{"formula": "YSc2In3N6", "sg": "I4mm", "xc": "r2SCAN", "relative energy taking the P4mm atomic ordering with 40% unlike-species pairs as zero [meV per atom]": -4.331}